Simulation summary

We ran DFT-r2SCAN on CsWAsO6 (space group Ima2) and found that its nearest neighbours (W–O) is 1.81 Å, its nearest neighbours (As–O) is 1.82 Å and its nearest neighbours (Cs–O) is 3.01 Å.
When Sc2MgCu intermetallic (space group P4/mmm) is calculated with DFT-r2SCAN, the nearest neighbours (Sc–Cu) is 2.78 Å and the nearest neighbours (Sc–Mg) is 3.24 Å.
When RaCo3V2O8(OH)2 (space group R-3m) is calculated with r²SCAN+U, the nearest neighbours (O–H) is 0.99 Å, the nearest neighbours (V–O) is 1.67 Å, the nearest neighbours (Co–O) is 1.98 Å and the nearest neighbours (Ra–O) is 2.89 Å.
We ran DFT-r2SCAN on the molybdenum nickel silicide Mo9NiSi6 (space group I-42m) and found that its nearest neighbours (Ni–Si) is 2.43 Å, its nearest neighbours (Mo–Ni) is 2.45 Å, its nearest neighbours (Si–Si) is 2.45 Å and its nearest neighbours (Mo–Si) is 2.53 Å.
When Sr2Ga3Ge (space group Pmm2) is calculated with DFT-r2SCAN, the nearest neighbours (Ga–Ga) is 2.44 Å, the nearest neighbours (Ga–Ge) is 2.49 Å, the nearest neighbours (Sr–Ga) is 3.41 Å and the nearest neighbours (Sr–Ge) is 3.42 Å.
When Dy4CoCd intermetallic (space group F-43m) is calculated with DFT-r2SCAN, the nearest neighbours (Dy–Co) is 2.73 Å, the nearest neighbours (Cd–Cd) is 3.01 Å and the nearest neighbours (Dy–Cd) is 3.22 Å.
We ran DFT-r2SCAN on NiPtCuAl (space group F-43m) and found that its nearest neighbours (Ni–Al) is 2.54 Å, its nearest neighbours (Ni–Cu) is 2.54 Å and its nearest neighbours (Pt–Cu) is 2.54 Å.
We ran DFT-r2SCAN on Mg5Ag4 intermetallic (space group I4/mmm) and found that its nearest neighbours (Mg–Ag) is 2.82 Å.
We ran DFT-r2SCAN on the iron cobalt silicide Fe3Co4Si (space group I4/mmm) and found that its nearest neighbours (Fe–Co) is 2.43 Å and its nearest neighbours (Co–Si) is 2.44 Å.
When the thallium calcium cadmium fluoride Tl3CaCd2F9 (space group P-3m1) is calculated with DFT-r2SCAN, the nearest neighbours (Cd–F) is 2.19 Å, the nearest neighbours (Ca–F) is 2.22 Å and the nearest neighbours (Tl–F) is 3.00 Å.
We ran DFT-r2SCAN on Pd12AlSn3 intermetallic (space group P4/mmm) and found that its nearest neighbours (Pd–Al) is 2.72 Å, its nearest neighbours (Pd–Pd) is 2.72 Å and its nearest neighbours (Pd–Sn) is 2.81 Å.
When Rb2Ni2PtS4 (space group Fmmm) is calculated with DFT-r2SCAN, the nearest neighbours (Ni–S) is 2.22 Å, the nearest neighbours (Pt–S) is 2.34 Å and the nearest neighbours (Rb–S) is 3.50 Å.
When the potassium yttrium iridium oxide K3YIr2O9 (space group P6_3/mmc) is calculated with DFT-r2SCAN, the nearest neighbours (Ir–O) is 1.87 Å, the nearest neighbours (Y–O) is 2.22 Å and the nearest neighbours (K–O) is 2.88 Å.
When C36H30Cl6Te3 (space group R-3) is calculated with r²SCAN+rVV10, the nearest neighbours (C–H) is 1.08 Å, the nearest neighbours (C–C) is 1.39 Å, the nearest neighbours (C–Te) is 2.12 Å and the nearest neighbours (Te–Cl) is 2.57 Å.
We ran DFT-r2SCAN on the magnesium iridium indium germanide Mg3IrIn3Ge2 (space group P-62m) and found that its nearest neighbours (Ir–In) is 2.73 Å, its nearest neighbours (In–Ge) is 2.76 Å and its nearest neighbours (Mg–Ir) is 2.78 Å.
When the indium plutonium tin chloride InPuSnCl6 (space group P4_2nm) is calculated with r²SCAN+U, the nearest neighbours (Pu–Cl) is 2.74 Å, the nearest neighbours (Sn–Cl) is 2.85 Å and the nearest neighbours (In–Cl) is 3.09 Å.
We ran DFT-r2SCAN on the cerium ruthenium germanide CeRu2Ge2 (space group I4/mmm) and found that its nearest neighbours (Ru–Ge) is 2.43 Å and its nearest neighbours (Ce–Ru) is 3.28 Å.
When IrBrF2 (space group C2/m) is calculated with r²SCAN+rVV10, the nearest neighbours (Ir–F) is 2.03 Å and the nearest neighbours (Ir–Br) is 2.42 Å.
We ran DFT-r2SCAN on Ag5Au12Ga2 (space group C2/m) and found that its nearest neighbours (Au–Ga) is 2.58 Å and its nearest neighbours (Ag–Au) is 2.80 Å.
When the rubidium sodium zinc fluoride Rb2NaZnF6 (space group Fm-3m) is calculated with DFT-r2SCAN, the nearest neighbours (Zn–F) is 1.94 Å, the nearest neighbours (Na–F) is 2.26 Å and the nearest neighbours (Rb–F) is 2.98 Å.
We ran DFT-r2SCAN on the nickel chromium sulfide NiCr2S4 (space group Fd-3m) and found that its nearest neighbours (Ni–S) is 2.23 Å and its nearest neighbours (Cr–S) is 2.39 Å.
We ran r²SCAN+rVV10 on the gallium tin telluride Ga6SnTe10 (space group C2) and found that its nearest neighbours (Ga–Te) is 2.57 Å and its nearest neighbours (Sn–Te) is 3.14 Å.
We ran DFT-r2SCAN on Ba2NbO3N (space group Immm) and found that its nearest neighbours (Nb–O) is 2.04 Å, its nearest neighbours (Nb–N) is 2.06 Å and its nearest neighbours (Ba–O) is 2.74 Å.
When the strontium palladium gallium phosphide Sr2Pd6GaP (space group R-3m) is calculated with DFT-r2SCAN, the nearest neighbours (Pd–P) is 2.31 Å, the nearest neighbours (Pd–Ga) is 2.49 Å and the nearest neighbours (Sr–Pd) is 3.29 Å.